DFT results

1. stack of MoSe2, WSe2 and WSe2 (bottom to top) in AbA BcB CbC stacking, stacking written from the bottom layer up, anion sites capitalized, lattice mismatch fully accommodated by strain: rev-vdW-DF2 (remark: not checked against measurements) separation of the closest atomic planes of layers 1 and 2 (numbered bottom to top) 3.171 Å, separation of the closest atomic planes of layers 2 and 3 (numbered bottom to top) 3.175 Å
2. 8-layer stack of BN in Ab Bc Ca Ab Bc Ca Ab Bc stacking, stacking notation starts at the bottom, capitals mark anions: optB86b-vdW (remark: not checked against measurements) separation of the closest atomic planes of layers 1 and 2 (numbered bottom to top) 3.258 Å, separation of the closest atomic planes of layers 2 and 3 (numbered bottom to top) 3.249 Å, separation of the closest atomic planes of layers 3 and 4 (numbered bottom to top) 3.248 Å, separation of the closest atomic planes of layers 4 and 5 (numbered bottom to top) 3.248 Å, separation of the closest atomic planes of layers 5 and 6 (numbered bottom to top) 3.248 Å, separation of the closest atomic planes of layers 6 and 7 (numbered bottom to top) 3.249 Å
3. 5L-WSe<sub>2</sub> in the AbA/BaB/AcA/BaB/AbA stacking configuration, stacking notation starts at the bottom, capitals mark anions: rev-vdW-DF2 (remark: not checked against measurements) separation of the closest atomic planes of layers 1 and 2 (numbered bottom to top) 3.177 Å, separation of the closest atomic planes of layers 2 and 3 (numbered bottom to top) 3.186 Å, separation of the closest atomic planes of layers 3 and 4 (numbered bottom to top) 3.186 Å, separation of the closest atomic planes of layers 4 and 5 (numbered bottom to top) 3.177 Å
4. WS<sub>2</sub> (4 ML, layer sequence AbA BcB CbC BcB), stacking notation starts at the bottom, capitals mark anions: r2SCAN+rVV10 separation of the closest atomic planes of layers 1 and 2 (numbered bottom to top) 3.127 Å, separation of the closest atomic planes of layers 2 and 3 (numbered bottom to top) 3.127 Å, separation of the closest atomic planes of layers 3 and 4 (numbered bottom to top) 3.134 Å
5. a 4-layer stack of GaSe in AbbA BccB AbbA BccB stacking, sites lettered from the bottom, anions in capitals: LDA (remark: not checked against measurements) separation of the closest atomic planes of layers 1 and 2 (numbered bottom to top) 3.097 Å, separation of the closest atomic planes of layers 2 and 3 (numbered bottom to top) 3.096 Å, separation of the closest atomic planes of layers 3 and 4 (numbered bottom to top) 3.098 Å
6. a 3-layer stack of InSe in AbbA BccB CbbC stacking, sites lettered from the bottom, anions in capitals: r2SCAN+rVV10 separation of the closest atomic planes of layers 1 and 2 (numbered bottom to top) 3.118 Å, separation of the closest atomic planes of layers 2 and 3 (numbered bottom to top) 3.165 Å
7. a stack of MoS2, MoS2 and WS2 (bottom to top) in AbA BcB CaC stacking, sites lettered from the bottom, anions in capitals, strained to a common lattice: LDA (remark: not checked against measurements) separation of the closest atomic planes of layers 1 and 2 (numbered bottom to top) 2.890 Å, separation of the closest atomic planes of layers 2 and 3 (numbered bottom to top) 2.923 Å
8. 4L MoS<sub>2</sub> (AbA/BcB/CaC/AbA), stacking notation starts at the bottom, capitals mark anions: LDA (remark: not checked against measurements) separation of the closest atomic planes of layers 1 and 2 (numbered bottom to top) 2.890 Å, separation of the closest atomic planes of layers 2 and 3 (numbered bottom to top) 2.895 Å, separation of the closest atomic planes of layers 3 and 4 (numbered bottom to top) 2.891 Å
9. an 8-layer stack of H-MoTe2 in AbA BcB CaC AbA BcB CaC AbA BcB stacking, sites lettered from the bottom, anions in capitals: r2SCAN+rVV10 separation of the closest atomic planes of layers 1 and 2 (numbered bottom to top) 3.572 Å, separation of the closest atomic planes of layers 2 and 3 (numbered bottom to top) 3.563 Å, separation of the closest atomic planes of layers 3 and 4 (numbered bottom to top) 3.560 Å, separation of the closest atomic planes of layers 4 and 5 (numbered bottom to top) 3.560 Å, separation of the closest atomic planes of layers 5 and 6 (numbered bottom to top) 3.561 Å, separation of the closest atomic planes of layers 6 and 7 (numbered bottom to top) 3.565 Å